GeGa4Te7 [P-3m1] / vdW-DF / volume per atom 30.8 Å^3/atom
ordered In0.5Al0.5N [P-6m2] / MACE-MPA-0 (machine-learned potential) (remark: without LO-TO splitting) / highest-frequency Γ mode without LO–TO splitting 627 1/cm
TiPt2IrSi4 [Pm] / DFT-LDA (remark: doubtful) / near-Fermi-level density of states (DOS, window half-width ≈ 0.2 eV) 0.363 states/eV per atom
LaBiRu2O6 [P4/mmm] / r2SCAN meta-GGA (remark: doubtful: it includes the strain energy of another functional's geometry) / formation energy -1.54 eV atom⁻¹
ordered Ta0.5Nb0.5P [Pmm2], +1% uniaxial strain along [100], other dimensions held / DFT-LDA / near-Fermi-level density of states (DOS, window half-width ≈ 0.2 eV) 0.194 states/eV per atom / strain energy per atom 1.388 meV/atom / uniaxial stress (tension positive) 2.985 GPa
hcp cobalt metal [P63/mmc] / EAM (force field) / B0 189 GPa; vs observed: bulk modulus = 199 GPa
wurtzite aluminium nitride / PBEsol0 / calculated electronic band gap 6.07 eV; vs observed: band gap = 6.2 eV (wurtzite, 298 K)
NaLaTi2O6 (sodium lanthanum titanate) [Fm-3m] / revTPSS (remark: doubtful) / hole effective mass mh* harmonically averaged over directions 1.295 m0
CoNiSi2 [Pmc21] / DFT-LDA / near-Fermi-level density of states (DOS, window half-width ≈ 0.2 eV) 0.339 states/eV per atom
ordered Hf0.75Ti0.25O2 [Immm], +2.25% biaxial strain in the (001) plane / DFT (PBEsol) / hole effective mass mh* harmonically averaged over directions 1.965 m0 / mean in-plane normal stress in the tension-positive convention 12.25 GPa
GaAlNP [P3m1] / r2SCAN meta-GGA / formation energy -0.49 eV atom⁻¹
ordered Mg0.4Hg0.6Te [Imm2], +2.25% shear strain between [100] and [010] / DFT-LDA (remark: doubtful: the gap is so narrow that the bands may be inverted) / hole effective mass mh* harmonically averaged over directions 0.083 m0
Ge2Sc2Te5 [P-3m1], +2% biaxial strain in the (0001) plane / GW (G0W0@PBE) / calculated Eg (direct) 0.998 eV
YSc2AlN4 [I4/mmm] / r2SCAN meta-GGA / hole effective mass mh* harmonically averaged over directions 0.392 m0
CuAu-ordered In0.5Ga0.5Sb [P-4m2], -1% uniaxial strain along [110] / DFT (PBEsol) / strain energy per atom 0.388 meV/atom / uniaxial stress (tension positive) -0.405 GPa
W2MoSi6 [C2/m], -1.5% uniaxial strain along [100] / DFT (PBEsol) / a-axis lattice constant 8.324 Å / length of lattice vector b 3.208 Å / c lattice constant 9.602 Å / crystal density 8.822 g/cc / mean nearest-neighbor separation 2.566 Å / d_min(Si–first shell) 2.556 Å
B7N6P [I-4m2], +2.25% biaxial strain in the (001) plane / DFT (PBEsol) / strain perpendicular to the (001) plane -1.281 %
Hf3SiO8 [Immm], Immm order / HSE06 hybrid DFT / calculated electronic band gap 4.40 eV
KBi4O6I [P6/mmm] / DFT-LDA / volume per atom 23.8 Å^3/atom
AgCu2Sn [P-6m2] / DFT (PBEsol) / volume per atom 17.4 Å^3/atom
KGeAsBr2 [P-6m2], at 1.5 GPa / DFT (PBE) / a-axis lattice constant 4.410 Å / c lattice constant 9.291 Å / crystal density 3.676 g/cc / mean nearest-neighbor separation 2.747 Å / mean radius of the first coordination shell around the bromine site 2.728 Å
MgCuO2 [P-6m2] / revPBE / near-Fermi-level density of states (DOS, window half-width ≈ 0.2 eV) 0.454 states/eV per atom / mean carrier speed at the Fermi energy 2.923 10⁵ m/s
Li2MgCd [P63/mmc] / PET-MAD-S 1.6 (machine-learned potential) (remark: without LO-TO splitting) / highest-frequency Γ mode without LO–TO splitting 375 1/cm
Na2CaZrO4 [C2/m] / DFT (PBE) / calculated electronic band gap 3.63 eV
Hf2VMoSi4 [Pmmm] / DFT (PBE) / a-axis lattice constant 3.662 Å / length of lattice vector b 4.561 Å / c lattice constant 7.478 Å / crystal density 8.192 g/cc / mean nearest-neighbor separation 2.571 Å
Cr3CN2 [P-3m1] / DFT (PBEsol) / formation energy -0.31 eV atom⁻¹
ScAg2In [Fm-3m] / DFT (PBE) / elastic tensor component C44 57.35 GPa / unscreened plasma energy averaged over polarisation directions 4.544 eV / (ρλ)_avg over directions 14.88 10⁻¹⁶ Ω m² / ν_VRH 0.364
MoNbTi2O8 [C2/m], at 4 GPa / LDA+U / near-Fermi-level density of states (DOS, window half-width ≈ 0.4 eV) 0.232 states/eV per atom / degree of spin polarisation around EF 16.52 % / largest atomic spin magnetic moment 1.761 Bohr magnetons
Li2ThN2 [P-3] / r2SCAN meta-GGA / lowest optical phonon frequency at Γ (imaginary shown as negative) 24.64 1/cm / ε∞ (isotropic average) 6.314 / n_avg (long-wavelength limit, mean over directions) 2.513 / extraordinary minus ordinary refractive index -0.373
AuBe5-type HfNi5, at 10 GPa / DFT (PBE) / a-axis lattice constant 6.573 Å / crystal density 11.04 g/cc / mean nearest-neighbor separation 2.446 Å / mean radius of the first coordination shell around the nickel site 2.496 Å; vs observed: HfNi5 (fcc, F-43m) at ambient pressure: a = 6.69 Å
vacancy-ordered double perovskite cesium hexaiodotellurate(IV), +1% uniaxial strain along [111] / DFT-LDA / strain energy per atom 0.307 meV/atom / uniaxial stress (tension positive) 0.265 GPa
Co3Ru3Ni2 [Pmm2] / DFT (PBEsol) / crystal density 10.91 g/cc / mean nearest-neighbor separation 2.488 Å / a-axis lattice constant 2.549 Å / length of lattice vector b 3.548 Å / c lattice constant 10.05 Å / mean distance d_avg of the 12 nearest atoms from the Ru site 2.525 Å